Computed values

r²SCAN predicts that Mg8Ni2In3 (Cmmm) has a states at the Fermi level per eV per atom of its element (Ni 3d) of 0.33, a states at the Fermi level per eV per atom of its element (In 5s) of 0.084 and a states at the Fermi level per eV per atom of its element (In 5p) of 0.63.

r2SCAN+rVV10 predicts that PdSb₂F₁₂ (P1̄, #2) has a shear modulus of 11.1 GPa, a Young's modulus of 28.7 GPa, a Poisson ratio of 0.29, a density of 4.68 g/cm³, a hydrostatic bulk modulus of 21.0 GPa and a universal anisotropy index of 2.3.

r²SCAN gives gugiaite (Ca₂BeSi₂O₇) an electron density of states mass of 0.52 m_e, an effective density of conduction states at 300 K of 9.4e+18 per cm³, a distance to the next conduction band of 1.29 eV, a hole mass of 4.1 m_e, a hole density of states mass of 12 m_e and an effective density of valence states at 300 K of 1e+21 per cm³.

r2SCAN+rVV10 shifted to the HSE06 gap gives BaAg₂Se₂ (P3̄m1, #164) a calculated onset above band gap of 0.05 eV, an onset of direct absorption at 10 per μm of 2.86 eV, a direct absorption at 589 nm of 4.5 per μm and an efficiency of an ideal solar cell 0.5 μm thick by direct absorption of 28.1 %.

r2SCAN+U predicts that Mg30FeAlO32 (P4/mmm) has a field gradient Vzz (Fe) of -7.67 ×10²¹ V/m², a field gradient's asymmetry (Fe) of 0.58, a field gradient Vzz (Al) of -3.01 ×10²¹ V/m², a field gradient's asymmetry (Al) of 0.00, a quadrupole coupling size (Al) of 10.7 MHz and a highest NQR line (Al) of 3.20 MHz.

HSE predicts that BaErCuSe₃ (Cmcm, #63) (remark: 4f levels left out) has a calculated band gap of 1.74 eV.

r2SCAN+rVV10 gives Fr₂AgCmBr₆ (Fm3̄m, #225) a nearest neighbours (Ag–Br) of 2.82 Å, a nearest neighbours (Cm–Br) of 2.83 Å and a nearest neighbours (Fr–Br) of 3.99 Å.

r²SCAN predicts that Sr₈Ca₃ (C2/m, #12) has a mean Bader basin volume (Sr) of 44.1 Å³ and a mean Bader basin volume (Ca) of 76.2 Å³.

r2SCAN+rVV10 gives ZrNbTe4 (C2/m) a mean Bader basin volume (Zr) of 14.8 Å³, a mean Bader basin volume (Nb) of 15.9 Å³ and a mean Bader basin volume (Te) of 35.5 Å³.

r²SCAN gives SrMg4Rh2 (P42/mnm) an absorption of a small sphere in water (400 to 700 nm) of 21 μm²/μm³ and an absorption of a small sphere in water (700 to 1350 nm) of 5.1 μm²/μm³.

r2SCAN+rVV10 predicts that Y₅BTe₂ (Pbam, #55) has a net moment of 0.12 μB per atom.

r²SCAN gives Hf₂CuZn₃ (Pmm2, #25) a states at the Fermi level of 0.67 per eV per atom.

r2SCAN shifted to the HSE06 gap gives V3Ga (Fm-3m) a direct absorption at 589 nm of 66 per μm and an efficiency of an ideal solar cell 0.5 μm thick by direct absorption of 25.8 %.

r2SCAN+rVV10 gives C₆H₆N₄O₄ (Cc, #9) a hole mass (at 3° from the normal to the bc plane) of 5.4 m_e, a hole mass (along b) of 6.4 m_e and a hole mass (at 3° from c) of 9.8 m_e.

r²SCAN predicts that WCr4Pt (F-43m) has an electrons per atom (filled shells, W 5d) of 5.0, a band centre from the Fermi level (filled shells, W 5d) of -2.48 eV, an electrons per atom (filled shells, Cr 3d) of 5.2, a band centre from the Fermi level (filled shells, Cr 3d) of -2.30 eV, an electrons per atom (filled shells, Pt 5d) of 8.8 and a band centre from the Fermi level (filled shells, Pt 5d) of -4.34 eV.

r²SCAN predicts that Fe2AlSi (P4/mmm) has a plasma frequency of 5.11 eV, a rms Fermi velocity of 4.07 ×10⁵ m/s, a resistivity times mean free path of 8.95 ×10⁻¹⁶ Ω m², a lowest plasma frequency of 4.73 eV, a highest plasma frequency of 5.29 eV and a resistivity times mean free path along best axis of 8.50 ×10⁻¹⁶ Ω m².

r2SCAN+U predicts that Ba₂VF₈ (C2/m, #12) has a nearest neighbours (V–F) of 1.83 Å and a nearest neighbours (Ba–F) of 2.64 Å.

r²SCAN gives BaCu3Zn (P21/m) a states at the Fermi level per eV per atom of its element (Ba 5d) of 0.75, a states at the Fermi level per eV per atom of its element (Cu 3d) of 0.084 and a states at the Fermi level per eV per atom of its element (Zn 3d) of 0.009.

r2SCAN+rVV10 gives Ca₃SbP (Pmma, #51) a volume of 29.3 Å³ per atom.

r2SCAN+rVV10 gives C₃₄H₁₈O₂ (C2, #5) an electron density of states mass of 10 m_e, an effective density of conduction states at 300 K of 8.3e+20 per cm³, a distance to the next conduction band of 0.00 eV, a hole mass of 4.4 m_e, a hole density of states mass of 7.4 m_e and an effective density of valence states at 300 K of 5e+20 per cm³.

r2SCAN+rVV10 predicts that CaPuTe₂ (P3̄m1, #164) has an energy of formation of -1.69 eV per atom.

r²SCAN gives Sr2In3Sn (Cm) a mean interband ε2 from 800 to 2500 nm of 30.

r²SCAN gives Mg₂ZnO₃ (Cmc2₁, #36) a hole mass (along c) of 2.1 m_e, a hole mass (along b) of 5.4 m_e and a hole mass (along a) of 8.2 m_e.

r2SCAN+rVV10 gives BaMg₂Cl₆ (P3̄1m, #162) a mean Bader basin volume (Ba) of 27.9 Å³, a mean Bader basin volume (Mg) of 5.5 Å³ and a mean Bader basin volume (Cl) of 33.3 Å³.

r²SCAN gives Sc3Rh2PdSn3 (P-62m) a states at Fermi level with spin-orbit coupling of 0.25 per eV per atom.

r²SCAN gives YAu₆Zn₆ (Immm, #71) a mean Bader charge (Y) of 1.87 e, a mean Bader charge (Au) of -0.71 e and a mean Bader charge (Zn) of 0.40 e.

r²SCAN predicts that La₂Au₃ZnIn₄ (P4̄m2, #115) has a plasma frequency of 4.65 eV, a rms Fermi velocity of 6.58 ×10⁵ m/s, a resistivity times mean free path of 15.8 ×10⁻¹⁶ Ω m², a lowest plasma frequency of 3.80 eV, a highest plasma frequency of 5.02 eV and a resistivity times mean free path along best axis of 13.9 ×10⁻¹⁶ Ω m².

r2SCAN+rVV10 shifted to the HSE06 gap gives GaAlP₂S₈ (P222, #16) an onset of direct absorption at 1 per μm of 3.92 eV, a calculated onset above band gap of 0.21 eV, an onset of direct absorption at 10 per μm of 4.55 eV, a direct absorption at 589 nm of 0.00 per μm and an efficiency of an ideal solar cell 0.5 μm thick by direct absorption of 0.1 %.

r2SCAN+rVV10 predicts that BaCeAgSe₂S (Cmcm, #63) has a mean Bader basin volume (Ag) of 20.3 Å³, a mean Bader basin volume (Ba) of 27.0 Å³, a mean Bader basin volume (Ce) of 20.4 Å³, a mean Bader basin volume (Se) of 33.8 Å³ and a mean Bader basin volume (S) of 26.8 Å³.

r²SCAN gives Hf₂Ti₄Sn₃N₃ (C2/c, #15) a resistivity times mean free path along worst axis of 32.1 ×10⁻¹⁶ Ω m².

r2SCAN+rVV10 predicts that Bi(N3)3 (P-1) has a field gradient Vzz (Bi) of -18.1 ×10²¹ V/m², a field gradient's asymmetry (Bi) of 0.73, a quadrupole coupling size (Bi) of 184 MHz and a highest NQR line (Bi) of 29.4 MHz.

r²SCAN gives La4O4SeS2 (Amm2) an elastic constant (C11) of 143 GPa, an elastic constant (C12) of 49.6 GPa, an elastic constant (C13) of 50.4 GPa, an elastic constant (C22) of 176 GPa, an elastic constant (C23) of 61.4 GPa and an elastic constant (C33) of 121 GPa.